{"compound": "L12 Al3Lu", "space_group": "Pm-3m", "method": "RPBE", "remark": "not checked against measurements", "ρ₀λ product (constant mean free path approximation) [×10⁻¹⁶ Ω m²]": 12.5}
{"compound": "tetragonal NiPdGe", "space_group": "#129", "system": "relaxed using the r2SCAN functional", "method": "DFT-HSE06", "ρλ along the a axis at constant λ [×10⁻¹⁶ Ω m²]": 24.4, "ρλ along the c axis at constant λ [×10⁻¹⁶ Ω m²]": 29.9, "product of bulk resistivity and electron mean free path ρ0λ (constant λ, conductivity averaged over directions) [×10⁻¹⁶ Ω m²]": 26.0}
{"compound": "orthorhombic LaCoAl₄", "space_group": "#51", "system": "relaxed using the r2SCAN functional, b the shortest axis and a the longest", "method": "LAK", "ρλ along the a axis at constant λ [×10⁻¹⁶ Ω m²]": 68.3, "product of bulk resistivity and electron mean free path for current along b, with constant mean free path [×10⁻¹⁶ Ω m²]": 91.1, "ρλ along the c axis at constant λ [×10⁻¹⁶ Ω m²]": 62.4, "product of bulk resistivity and electron mean free path ρ0λ (constant λ, conductivity averaged over directions) [×10⁻¹⁶ Ω m²]": 72.0}
{"compound": "hexagonal CaPt₂", "space_group": "#194", "system": "relaxed using the r2SCAN functional", "method": "LAK", "ρλ along the a axis at constant λ [×10⁻¹⁶ Ω m²]": 20.3, "ρλ along the c axis at constant λ [×10⁻¹⁶ Ω m²]": 24.6, "product of bulk resistivity and electron mean free path ρ0λ (constant λ, conductivity averaged over directions) [×10⁻¹⁶ Ω m²]": 21.6}
{"compound": "hexagonal HfRhGe", "space_group": "#189", "system": "relaxed using the r2SCAN functional", "method": "LAK", "ρλ along the a axis at constant λ [×10⁻¹⁶ Ω m²]": 25.9, "ρλ along the c axis at constant λ [×10⁻¹⁶ Ω m²]": 13.2, "product of bulk resistivity and electron mean free path ρ0λ (constant λ, conductivity averaged over directions) [×10⁻¹⁶ Ω m²]": 19.6}
{"compound": "tetragonal Pd₂Be", "space_group": "#139", "method": "r2SCAN + SOC", "remark": "not checked against measurements", "ρλ along the a axis at constant λ [×10⁻¹⁶ Ω m²]": 8.73, "ρλ along the c axis at constant λ [×10⁻¹⁶ Ω m²]": 10.1, "direction-averaged ρ₀λ product (constant mean free path approximation) [×10⁻¹⁶ Ω m²]": 9.14}
{"compound": "fcc silver", "system": "relaxed using the r2SCAN functional", "method": "LAK", "ρ₀λ product (constant mean free path approximation) [×10⁻¹⁶ Ω m²]": 8.51}
{"compound": "hexagonal LaIr₃B₂", "space_group": "#191", "system": "relaxed using the r2SCAN functional", "method": "DFT-HSE06", "ρλ along the a axis at constant λ [×10⁻¹⁶ Ω m²]": 27.0, "ρλ along the c axis at constant λ [×10⁻¹⁶ Ω m²]": 16.6, "product of bulk resistivity and electron mean free path ρ0λ (constant λ, conductivity averaged over directions) [×10⁻¹⁶ Ω m²]": 22.3}
{"compound": "cubic CsHgCl3", "space_group": "Pm-3m", "system": "r2SCAN structure", "method": "DFT-r2SCAN", "remark": "without dispersion, so weakly bound layers or chains may lie too far apart; its Fermi surface is small, so slight doping could change this greatly; it has a gap, or nearly one, in some functional, so may be no metal", "ρ₀λ product (constant mean free path approximation) [×10⁻¹⁶ Ω m²]": 778}
{"compound": "orthorhombic NbPtSi", "space_group": "#62", "system": "r²SCAN geometry, b < a < c setting", "method": "r2SCAN + SOC", "ρλ along the a axis at constant λ [×10⁻¹⁶ Ω m²]": 28.8, "product of bulk resistivity and electron mean free path for current along b, with constant mean free path [×10⁻¹⁶ Ω m²]": 22.2, "ρλ along the c axis at constant λ [×10⁻¹⁶ Ω m²]": 18.3, "product of bulk resistivity and electron mean free path ρ0λ (constant λ, conductivity averaged over directions) [×10⁻¹⁶ Ω m²]": 22.3}
{"compound": "RhGe", "space_group": "Pnma", "system": "r2SCAN structure, axes b < a < c", "method": "DFT-PBEsol", "ρλ along the a axis at constant λ [×10⁻¹⁶ Ω m²]": 33.3, "product of bulk resistivity and electron mean free path for current along b, with constant mean free path [×10⁻¹⁶ Ω m²]": 7.78, "ρλ along the c axis at constant λ [×10⁻¹⁶ Ω m²]": 18.6, "product of bulk resistivity and electron mean free path ρ0λ (constant λ, conductivity averaged over directions) [×10⁻¹⁶ Ω m²]": 14.1}
{"compound": "hexagonal NaPt₃B", "space_group": "#191", "system": "relaxed using the r2SCAN functional", "method": "DFT-HSE06", "ρλ along the a axis at constant λ [×10⁻¹⁶ Ω m²]": 15.7, "ρλ along the c axis at constant λ [×10⁻¹⁶ Ω m²]": 13.0, "product of bulk resistivity and electron mean free path ρ0λ (constant λ, conductivity averaged over directions) [×10⁻¹⁶ Ω m²]": 14.7}
{"compound": "rhombohedral RbGa₇", "space_group": "#166", "system": "relaxed using the r2SCAN functional", "method": "DFT-PBEsol", "ρλ along the a axis at constant λ [×10⁻¹⁶ Ω m²]": 31.9, "ρλ along the c axis at constant λ [×10⁻¹⁶ Ω m²]": 168, "product of bulk resistivity and electron mean free path ρ0λ (constant λ, conductivity averaged over directions) [×10⁻¹⁶ Ω m²]": 43.7}
{"compound": "orthorhombic copper germanium sulfide", "space_group": "#44", "system": "r2SCAN cell and atomic positions, with b > c > a", "method": "r2SCAN + SOC", "remark": "its Fermi surface is small, so slight doping could change this greatly; it has a gap, or nearly one, in some functional, so may be no metal", "ρλ along the a axis at constant λ [×10⁻¹⁶ Ω m²]": 348, "product of bulk resistivity and electron mean free path for current along b, with constant mean free path [×10⁻¹⁶ Ω m²]": 1460, "ρλ along the c axis at constant λ [×10⁻¹⁶ Ω m²]": 989, "product of bulk resistivity and electron mean free path ρ0λ (constant λ, conductivity averaged over directions) [×10⁻¹⁶ Ω m²]": 657}
{"compound": "hexagonal CaPt₅", "space_group": "#191", "method": "DFT-HSE06", "remark": "not checked against measurements", "ρλ along the a axis at constant λ [×10⁻¹⁶ Ω m²]": 14.1, "ρλ along the c axis at constant λ [×10⁻¹⁶ Ω m²]": 8.25, "direction-averaged ρ₀λ product (constant mean free path approximation) [×10⁻¹⁶ Ω m²]": 11.4}
{"compound": "S-phase Al₂CuMg", "method": "r2SCAN + SOC", "remark": "not checked against measurements", "ρλ along the a axis at constant λ [×10⁻¹⁶ Ω m²]": 11.4, "product of bulk resistivity and electron mean free path for current along b, with constant mean free path [×10⁻¹⁶ Ω m²]": 16.2, "ρλ along the c axis at constant λ [×10⁻¹⁶ Ω m²]": 10.4, "direction-averaged ρ₀λ product (constant mean free path approximation) [×10⁻¹⁶ Ω m²]": 12.2}
{"compound": "orthorhombic BaCu₂P₄", "space_group": "#70", "system": "r2SCAN-relaxed structure, a < b < c", "method": "DFT-HSE06", "remark": "its Fermi surface is small, so slight doping could change this greatly", "ρλ along the a axis at constant λ [×10⁻¹⁶ Ω m²]": 325, "product of bulk resistivity and electron mean free path for current along b, with constant mean free path [×10⁻¹⁶ Ω m²]": 285, "ρλ along the c axis at constant λ [×10⁻¹⁶ Ω m²]": 286, "product of bulk resistivity and electron mean free path ρ0λ (constant λ, conductivity averaged over directions) [×10⁻¹⁶ Ω m²]": 298}
{"compound": "hexagonal Bi₂Nb₃S₆", "space_group": "#193", "system": "relaxed using the r2SCAN functional", "method": "r2SCAN + SOC", "ρλ along the a axis at constant λ [×10⁻¹⁶ Ω m²]": 33.8, "ρλ along the c axis at constant λ [×10⁻¹⁶ Ω m²]": 60.1, "product of bulk resistivity and electron mean free path ρ0λ (constant λ, conductivity averaged over directions) [×10⁻¹⁶ Ω m²]": 39.6}
{"compound": "La3Al11", "space_group": "Immm", "system": "r2SCAN structure, axes a < b < c", "method": "DFT-HSE06", "ρλ along the a axis at constant λ [×10⁻¹⁶ Ω m²]": 28.0, "product of bulk resistivity and electron mean free path for current along b, with constant mean free path [×10⁻¹⁶ Ω m²]": 24.8, "ρλ along the c axis at constant λ [×10⁻¹⁶ Ω m²]": 25.5, "product of bulk resistivity and electron mean free path ρ0λ (constant λ, conductivity averaged over directions) [×10⁻¹⁶ Ω m²]": 26.0}
{"compound": "hexagonal titanium monosulfide", "space_group": "#187", "system": "relaxed using the r2SCAN functional", "method": "DFT-r2SCAN", "ρλ along the a axis at constant λ [×10⁻¹⁶ Ω m²]": 89.0, "ρλ along the c axis at constant λ [×10⁻¹⁶ Ω m²]": 82.0, "product of bulk resistivity and electron mean free path ρ0λ (constant λ, conductivity averaged over directions) [×10⁻¹⁶ Ω m²]": 86.6}
{"compound": "orthorhombic YNiSi₃", "space_group": "#65", "system": "r2SCAN cell and atomic positions, with b > c > a", "method": "DFT-HSE06", "ρλ along the a axis at constant λ [×10⁻¹⁶ Ω m²]": 14.9, "product of bulk resistivity and electron mean free path for current along b, with constant mean free path [×10⁻¹⁶ Ω m²]": 53.1, "ρλ along the c axis at constant λ [×10⁻¹⁶ Ω m²]": 16.0, "product of bulk resistivity and electron mean free path ρ0λ (constant λ, conductivity averaged over directions) [×10⁻¹⁶ Ω m²]": 20.2}
{"compound": "hexagonal ZrOsGe", "space_group": "#189", "system": "relaxed using the r2SCAN functional", "method": "DFT-PBEsol", "ρλ along the a axis at constant λ [×10⁻¹⁶ Ω m²]": 34.1, "ρλ along the c axis at constant λ [×10⁻¹⁶ Ω m²]": 7.42, "product of bulk resistivity and electron mean free path ρ0λ (constant λ, conductivity averaged over directions) [×10⁻¹⁶ Ω m²]": 15.5}
{"compound": "MgHg", "space_group": "Pm-3m", "system": "r2SCAN structure", "method": "DFT-r2SCAN", "ρ₀λ product (constant mean free path approximation) [×10⁻¹⁶ Ω m²]": 8.08}
{"compound": "orthorhombic YPdSn", "space_group": "#62", "system": "r²SCAN geometry, b < a < c setting", "method": "DFT-HSE06", "ρλ along the a axis at constant λ [×10⁻¹⁶ Ω m²]": 19.8, "product of bulk resistivity and electron mean free path for current along b, with constant mean free path [×10⁻¹⁶ Ω m²]": 14.7, "ρλ along the c axis at constant λ [×10⁻¹⁶ Ω m²]": 25.9, "product of bulk resistivity and electron mean free path ρ0λ (constant λ, conductivity averaged over directions) [×10⁻¹⁶ Ω m²]": 19.1}
{"compound": "orthorhombic TaNiB", "space_group": "#63", "system": "r2SCAN-relaxed structure, c < a < b", "method": "r2SCAN + SOC", "ρλ along the a axis at constant λ [×10⁻¹⁶ Ω m²]": 11.6, "product of bulk resistivity and electron mean free path for current along b, with constant mean free path [×10⁻¹⁶ Ω m²]": 45.1, "ρλ along the c axis at constant λ [×10⁻¹⁶ Ω m²]": 15.6, "product of bulk resistivity and electron mean free path ρ0λ (constant λ, conductivity averaged over directions) [×10⁻¹⁶ Ω m²]": 17.4}
{"compound": "L21 Ni₂NbAl", "method": "DFT-r2SCAN", "remark": "not checked against measurements; the lattice has imaginary phonons at 295 K in one or more functionals", "ρ₀λ product (constant mean free path approximation) [×10⁻¹⁶ Ω m²]": 12.6}
{"compound": "L12 Ag₃In", "method": "RPBE", "remark": "not checked against measurements", "ρ₀λ product (constant mean free path approximation) [×10⁻¹⁶ Ω m²]": 9.50}
{"compound": "triclinic Cu₂Mo₃Se₄", "space_group": "#2", "system": "r2SCAN-relaxed structure, a < b < c", "method": "r2SCAN + SOC", "product of bulk resistivity and electron mean free path ρ0λ (constant λ, conductivity averaged over directions) [×10⁻¹⁶ Ω m²]": 80.5}
{"compound": "bcc tantalum", "method": "r2SCAN (VASP)", "remark": "not checked against measurements", "ρ₀λ product (constant mean free path approximation) [×10⁻¹⁶ Ω m²]": 4.33}
{"compound": "Heusler ScCu2In", "space_group": "Fm-3m", "method": "RPBE", "remark": "not checked against measurements", "ρ₀λ product (constant mean free path approximation) [×10⁻¹⁶ Ω m²]": 13.7}
{"compound": "hexagonal LuRh₃B₂", "space_group": "#191", "method": "RPBE", "remark": "not checked against measurements", "ρλ along the a axis at constant λ [×10⁻¹⁶ Ω m²]": 33.1, "ρλ along the c axis at constant λ [×10⁻¹⁶ Ω m²]": 5.82, "direction-averaged ρ₀λ product (constant mean free path approximation) [×10⁻¹⁶ Ω m²]": 12.9}
{"compound": "tetragonal YTe₂", "space_group": "#129", "system": "relaxed using the r2SCAN functional", "method": "LAK", "remark": "without dispersion, so weakly bound layers or chains may lie too far apart", "ρλ along the a axis at constant λ [×10⁻¹⁶ Ω m²]": 18.5, "ρλ along the c axis at constant λ [×10⁻¹⁶ Ω m²]": 10200, "product of bulk resistivity and electron mean free path ρ0λ (constant λ, conductivity averaged over directions) [×10⁻¹⁶ Ω m²]": 27.7}